Cs2BaSrAsSb (Pmm2) | DFT (r2SCAN) | volume: 47.3 Å3/atom
CaTlInBr4 (Cm) | optPBE-vdW | E_f: -1.61 eV/atom